Calculated properties

formula & space group & case & theory & remark & VBM depth below vacuum [eV] \\
\hline
SbAsTe3 & Pnma, no. 62 & sheet, 3 layers & sX-LDA & - & 5.12 \\
Ga2Te5 & - & sheet & DFT-r2SCAN & - & 5.18 \\
PbSnS2(010) & C2/m, no. 12 & 12.3 Å film & DFT-r2SCAN & doubtful: the cells may differ in a second way, such as a distortion that only some of them made, so their differences needn't come from the stated change & 4.55 \\
ordered Sb2S1.5Te1.5 & P2/m, no. 10 & sheet, 2 layers & HSE06+D3(BJ) & - & 5.12 \\
Na2TlPS4(100) & I-42m, no. 121 & 14.1 Å film & HISS+SOC & - & 6.63 \\
In2HfSe3 & P21/m, no. 11 & sheet, 2 layers & r2SCAN+rVV10 & - & 4.19 \\
ordered MoS1.5Te0.5 & P2/m, no. 10 & sheet, 3 layers & SCAN+rVV10 & doubtful & 5.64 \\
NbFeGe & Pnma & (010) surface, 3.8 Å film & DFT-PBEsol & - & 4.50 \\
Na2ZrCl6 & R-3, no. 148 & sheet, 1 layer & DFT (LDA) & - & 8.35 \\
ordered Sc0.25In0.5Al0.25N(100) & I-4, no. 82 & 4.8 Å film & DFT-PBEsol & - & 4.38 \\
CdSn2S3 & Imm2, no. 44 & sheet, 1 layer & N12-SX & doubtful: this k-mesh is coarse for a metal & 4.68 \\
ordered Mg0.25Hg0.5Zn0.25S(11-20) & R3m, no. 160 & 10.1 Å film & HISS & - & 6.72 \\
Sn2InSbTe5 & Cmc21 & sheet, 1 layer & HSE12s & - & 4.87 \\
ordered Mg0.25Cd0.25Zn0.5O(100) & I-4m2, no. 119 & 11.1 Å film & HSEsol & - & 5.29 \\
CsBrF6 & R-3m & (11-20) surface, 8.6 Å film & PBEsol+D3 & - & 7.76 \\
CaCuSb(11-20) & P63/mmc, no. 194 & 8.8 Å film & DFT-HSE06 & doubtful: this k-mesh is coarse for a metal & 4.24 \\
ordered W0.5Mo0.5S1.5Se0.5 & P2/m, no. 10 & sheet, 2 layers & HSE12s & - & 6.08 \\
InAl2BAs4(11-20) & R3m, no. 160 & 3.9 Å film & DFT-PBEsol & - & 5.32 \\
ordered SrAuP0.5As0.5(11-20) & P-6m2, no. 187 & 11.0 Å film & TASK & - & 3.42 \\
ordered Cd0.8Hg0.2S0.8Te0.2(010) & Cm, no. 8 & 6.3 Å film & DFT-HSE06 & - & 6.12 \\
BaSiF6(11-20) & R-3m, no. 166 & 7.2 Å film & DFT-HSE06 & - & 10.41 \\
MgB2C2 & Pnnm & (001) surface, 9.7 Å film & DFT-PBEsol & - & 5.09 \\
ordered Ba0.2Sr0.8O(010) & C2/m, no. 12 & 7.3 Å film & r2SCAN+D4 & - & 3.10 \\
CdZn2Se3 & P21/m, no. 11 & sheet, 1 layer & r2SCAN+D4 & - & 6.27 \\